DFT results

According to r2SCAN on PBEsol geometries, interstitial boron atom at the 1/2⟨110⟩ edge dislocation in Cu (copper) (No. 225) (slip vector 1/2⟨110⟩ on (111), line sense along ⟨112⟩, one defect per 8.7 Å of dislocation length) (remark: this method missed its lab check) has a binding energy to the dislocation (positive = attractive) of 0.60 eV.

According to RPBE on PBEsol geometries, O_i at the pure screw dislocation, b = (1/2)⟨111⟩, in W (tungsten) (No. 229) (dislocation with b = 1/2⟨111⟩ lying along ⟨111⟩, defect–image distance 8.2 Å along the line) (remark: the same calculation in r2SCAN missed its lab check) has a binding energy to the dislocation (positive = attractive) of 1.64 eV.

According to DFT-PBEsol, yttrium on the ruthenium site at the prism-plane a-type edge dislocation in Ru (ruthenium metal) (No. 194) (Burgers vector b = 1/3⟨11-20⟩, dislocation line ∥ [0001], glide plane (1-100), defect spacing along the line 8.5 Å) (remark: the same calculation in r2SCAN missed its lab check in other metals) has a binding energy to the dislocation (positive = attractive) of 3.59 eV.

At the HSE06 on r2SCAN geometries level, interstitial H at the Si core of the Frank partial of vacancy type in SiC (silicon carbide) (No. 186) (4H polytype, b = 1/4[0001], u = ⟨11-20⟩, stacking-fault plane (0001), lowest-energy core model found, linear defect density 1 per 12.3 Å) (remark: the same calculation in r2SCAN missed its lab check in Si) shows a defect–dislocation binding energy for q = +1, positive for attraction of 1.75 eV and a defect–dislocation binding energy for q = -1, positive for attraction of 1.81 eV.

At the DFT (r2SCAN) level, Sn on C's site at the perfect 60° dislocation in C (Fd-3m) (Burgers vector 1/2⟨110⟩, line along ⟨110⟩, glide plane (111), core structure: glide set, with a 5/7 ring and its core atoms paired along the line, one defect per 10.1 Å of line) (remark: this method missed its lab check in Si) shows a defect–dislocation binding energy for q = 0, positive for attraction of 7.87 eV.

At the DFT (r2SCAN) level, V_Ga at the As core of the 90° Shockley partial dislocation in GaAs (gallium(III) arsenide) (No. 216) (Burgers vector 1/6⟨112⟩, line along ⟨110⟩, glide plane (111), core structure: glide set, with the double-period reconstruction, one defect per 16.0 Å of line) (remark: this method missed its lab check in Si; includes the potential of a charged line, which depends on the cell) shows a binding energy to the dislocation (positive = attractive) at a Fermi level 0.2 eV above the VBM of 1.82 eV and a binding energy to the dislocation (positive = attractive) at a Fermi level 0.82 eV above the VBM of 1.90 eV.

At the HSE06 on r2SCAN geometries level, Fe_Si at the 30° Shockley partial in Si (silicon) (No. 227) (Burgers vector 1/6⟨112⟩, line along ⟨110⟩, glide plane (111), core structure: glide set, with its core atoms paired along the line, one defect per 15.4 Å of line) (remark: the same calculation in r2SCAN missed its lab check) shows a defect–dislocation binding energy for q = -1, positive for attraction of 0.85 eV and a defect–dislocation binding energy for q = 0, positive for attraction of 0.93 eV.

At the r2SCAN on PBEsol geometries level, Mo-site Os impurity at the edge dislocation (b = 1/2⟨111⟩) in Mo (molybdenum) (No. 229) (slip vector 1/2⟨111⟩ on (110), line sense along ⟨112⟩, one defect per 7.7 Å of dislocation length) (remark: this method missed its lab check in other metals) shows a binding energy to the dislocation (positive = attractive) of 0.79 eV.